Computed values

Sr2LuInTe4 (Imma) (C2/m order with 46% unlike pairs) was studied in r²SCAN, where its crystal density equals 5.791 g/cm^3, its mean nearest-neighbour distance equals 3.175 Å, its unit-cell parameter a equals 9.229 Å, its cell length b equals 9.316 Å and its unit-cell edge length c equals 13.01 Å.
Ba3Bi2N7 (I4/mmm) was studied in r²SCAN, where its crystal density equals 7.131 g/cm^3, its mean nearest-neighbour distance equals 2.335 Å, its unit-cell parameter a equals 4.398 Å, its unit-cell edge length c equals 22.34 Å and its first-shell ⟨d⟩ at the N site equals 2.193 Å.
Within r²SCAN, rhombohedral Au-Cu-Sn compound Au2CuSn4 (R-3m) is found to have a crystal density of 9.743 g/cm^3, a mean nearest-neighbour distance of 2.713 Å, a unit-cell parameter a of 4.468 Å, a unit-cell edge length c of 27.57 Å and a mean distance between the copper site and the 8 closest atoms of 2.761 Å.
Within r²SCAN, monoclinic lutetium titanium niobium oxide Lu2TiNbO7 (Cm) is found to have a crystal density of 6.144 g/cm^3, a mean nearest-neighbour distance of 1.946 Å, a unit-cell parameter a of 6.602 Å, a cell length b of 9.405 Å, a unit-cell edge length c of 5.335 Å and a β angle of the conventional unit cell of 100.5 deg.
Mg2SeTe (Pmn21) (Pm order with 50% unlike pairs) was studied in HSE06, where its crystal density equals 3.565 g/cm^3 and its mean nearest-neighbour distance equals 2.630 Å.
trigonal ordered Ta0.5Nb0.5Fe2 (P-3m1) was studied in r²SCAN, where its crystal density equals 10.14 g/cm^3, its mean nearest-neighbour distance equals 2.541 Å, its unit-cell parameter a equals 4.872 Å, its unit-cell edge length c equals 7.923 Å and its mean distance between the niobium site and the 16 closest atoms equals 2.887 Å.
Within PBEsol, Pt5Ni4Au (P4/mmm) is found to have a crystal density of 17.37 g/cm^3, a mean nearest-neighbour distance of 2.604 Å, a unit-cell parameter a of 2.708 Å, a unit-cell edge length c of 18.35 Å and a mean distance between the gold site and the 12 closest atoms of 2.826 Å.
Within HSE06, monoclinic MgBH5 (C2/c) is found to have a crystal density of 1.069 g/cm^3, a mean nearest-neighbour distance of 1.385 Å, a unit-cell parameter a of 6.404 Å, a cell length b of 6.926 Å, a unit-cell edge length c of 6.435 Å and a β angle of the conventional unit cell of 119.1 deg.
Li2SnP2 (P-3m1) was studied in r²SCAN, where its crystal density equals 3.633 g/cm^3, its mean nearest-neighbour distance equals 2.538 Å, its unit-cell parameter a equals 3.930 Å, its unit-cell edge length c equals 6.649 Å and its mean distance between the lithium site and the 7 closest atoms equals 2.627 Å.
monoclinic BaLaFeSnO6 (Pc) was studied in HSE06 (remark: not the ground state), where its crystal density equals 6.912 g/cm^3, its mean nearest-neighbour distance equals 2.134 Å, its unit-cell parameter a equals 5.700 Å, its cell length b equals 5.734 Å, its unit-cell edge length c equals 9.845 Å and its β angle of the conventional unit cell equals 125.3 deg.
Within r²SCAN, tetragonal lead hafnium niobium oxide Pb2HfNbO6 (P4/mmm) is found to have a crystal density of 9.487 g/cm^3, a mean nearest-neighbour distance of 2.205 Å, a unit-cell parameter a of 4.086 Å, a unit-cell edge length c of 8.197 Å and a mean distance between the niobium site and the 6 closest atoms of 2.036 Å.
orthorhombic W-Al compound W8Al (Immm) was studied in r²SCAN, where its crystal density equals 17.46 g/cm^3, its mean nearest-neighbour distance equals 2.707 Å, its unit-cell parameter a equals 3.151 Å, its cell length b equals 9.506 Å, its unit-cell edge length c equals 9.507 Å and its mean distance between the tungsten site and the 14 closest atoms equals 2.920 Å.
Within r²SCAN, Zn8SeS3Te4 (C2) is found to have a crystal density of 5.198 g/cm^3, a mean nearest-neighbour distance of 2.431 Å, a unit-cell parameter a of 8.181 Å, a cell length b of 11.54 Å, a unit-cell edge length c of 8.179 Å and a β angle of the conventional unit cell of 90.00 deg.
Within r²SCAN, monoclinic strontium barium niobium oxide Sr2BaNbO6 (C2/m) is found to have a crystal density of 5.061 g/cm^3, a mean nearest-neighbour distance of 2.151 Å, a unit-cell parameter a of 10.39 Å, a cell length b of 6.058 Å, a unit-cell edge length c of 6.130 Å and a β angle of the conventional unit cell of 121.4 deg.
Within r²SCAN, In7Te (Fm-3m) (-0.75% uniaxial strain along [110]) (remark: doubtful: the k-mesh, or the interpolation on it, may be too coarse) is found to have a crystal density of 6.967 g/cm^3, a mean nearest-neighbour distance of 3.375 Å, a minimum first-shell coordination distance d_min of In of 3.375 Å, a longest In–X distance (X = first-shell neighbor) of 3.407 Å and a mean transverse normal strain of 0.291 %.
orthorhombic rhodium lead arsenide Rh2PbAs (Pmc21) was studied in r²SCAN, where its crystal density equals 11.13 g/cm^3, its mean nearest-neighbour distance equals 2.450 Å, its unit-cell parameter a equals 3.713 Å, its cell length b equals 6.865 Å, its unit-cell edge length c equals 5.713 Å and its mean distance between the lead site and the 6 closest atoms equals 2.739 Å.
Within r²SCAN, monoclinic Y4GeSe3 (P2/c) is found to have a crystal density of 5.640 g/cm^3, a mean nearest-neighbour distance of 2.843 Å, a unit-cell parameter a of 7.115 Å, a cell length b of 8.219 Å, a unit-cell edge length c of 7.105 Å and a β angle of the conventional unit cell of 109.5 deg.
orthorhombic Ag2CoGeSe4 (Pmn21) was studied in PBEsol (remark: not the ground state), where its crystal density equals 5.914 g/cm^3, its mean nearest-neighbour distance equals 2.393 Å, its unit-cell parameter a equals 7.768 Å, its cell length b equals 7.162 Å, its unit-cell edge length c equals 6.694 Å and its mean distance between the cobalt site and the 4 closest atoms equals 2.325 Å.
trigonal Ba3SrGe2O6 (P-3m1) was studied in HSE06, where its crystal density equals 5.508 g/cm^3, its mean nearest-neighbour distance equals 2.144 Å, its unit-cell parameter a equals 6.067 Å, its unit-cell edge length c equals 7.007 Å and its mean distance between the germanium site and the 3 closest atoms equals 1.839 Å.
Within PBEsol, tetragonal LiAgSr2Te2F2 (P-4m2) is found to have a crystal density of 5.585 g/cm^3, a mean nearest-neighbour distance of 2.652 Å, a unit-cell parameter a of 4.296 Å, a unit-cell edge length c of 9.394 Å and a mean distance between the strontium site and the 4 closest atoms of 2.508 Å.
monoclinic Ni-Cu-Co compound Ni3Cu2Co2 (C2/m) was studied in PBEsol, where its crystal density equals 9.395 g/cm^3, its mean nearest-neighbour distance equals 2.437 Å, its unit-cell parameter a equals 10.79 Å, its cell length b equals 2.455 Å, its unit-cell edge length c equals 6.067 Å and its β angle of the conventional unit cell equals 112.2 deg.
tetragonal Fe-Pb compound Fe7Pb (I4/mmm) was studied in r²SCAN, where its crystal density equals 9.402 g/cm^3, its mean nearest-neighbour distance equals 2.531 Å, its unit-cell parameter a equals 4.172 Å and its unit-cell edge length c equals 12.14 Å.
cubic Rh-Cu compound RhCu7 (Fm-3m) (-1% isotropic strain within the (001) plane) was studied in r²SCAN, where its crystal density equals 9.672 g/cm^3, its mean nearest-neighbour distance equals 2.532 Å, its minimum first-shell coordination distance d_min of Rh equals 2.532 Å, its longest Rh–X distance (X = first-shell neighbor) equals 2.563 Å and its strain along the (001) plane normal equals 1.441 %.
Within r²SCAN, monoclinic ordered Ta0.5Nb0.5C (C2/m) (ordered, space group C2/m) is found to have a crystal density of 11.04 g/cm^3, a mean nearest-neighbour distance of 2.218 Å, a unit-cell parameter a of 10.49 Å, a cell length b of 3.167 Å, a unit-cell edge length c of 8.938 Å and a β angle of the conventional unit cell of 115.2 deg.
tetragonal Co-Mn-Pd compound Co2MnPd (P4/nmm) was studied in PBEsol, where its crystal density equals 9.828 g/cm^3, its mean nearest-neighbour distance equals 2.435 Å, its unit-cell parameter a equals 2.784 Å, its unit-cell edge length c equals 12.17 Å and its mean distance between the manganese site and the 12 closest atoms equals 2.526 Å.
Within r²SCAN, monoclinic Al6N3As2Sb (Cm) is found to have a crystal density of 4.019 g/cm^3, a mean nearest-neighbour distance of 2.053 Å, a unit-cell parameter a of 11.94 Å, a cell length b of 3.527 Å, a unit-cell edge length c of 10.24 Å and a β angle of the conventional unit cell of 114.3 deg.
Within rVV10, VSnPtSe6 (Cm) (spins alternating (110) planes) is found to have a crystal density of 6.615 g/cm^3 and a mean nearest-neighbour distance of 2.577 Å.
trigonal Hf2WS2Se4 (P3m1) was studied in rev-vdW-DF2, where its crystal density equals 7.633 g/cm^3, its mean nearest-neighbour distance equals 2.574 Å, its unit-cell parameter a equals 3.575 Å, its unit-cell edge length c equals 18.09 Å and its mean distance between the tungsten site and the 6 closest atoms equals 2.536 Å.
orthorhombic Mg-Sn compound Mg4Sn3 (Immm) (at 0.5 GPa) was studied in r²SCAN, where its crystal density equals 4.666 g/cm^3, its mean nearest-neighbour distance equals 3.116 Å and its volumetric change equals -0.992 %.
Within r²SCAN, TiV5Mo2 (I4/mmm) is found to have a crystal density of 7.226 g/cm^3, a mean nearest-neighbour distance of 2.643 Å, a unit-cell parameter a of 6.098 Å, a unit-cell edge length c of 6.113 Å and a mean distance between the molybdenum site and the 8 closest atoms of 2.643 Å.
Within r²SCAN, tetragonal Sr-Ir-Pt-In compound Sr2IrPt3In4 (P-4m2) (at 3 GPa) is found to have a crystal density of 10.53 g/cm^3, a mean nearest-neighbour distance of 2.801 Å and a volumetric change of -3.107 %.
rhombohedral Ba-Pd-Au compound Ba4Pd2Au (R-3m) was studied in r²SCAN, where its crystal density equals 6.728 g/cm^3, its mean nearest-neighbour distance equals 3.356 Å, its unit-cell parameter a equals 5.489 Å, its unit-cell edge length c equals 27.21 Å and its first-shell ⟨d⟩ at the Ba site equals 3.375 Å.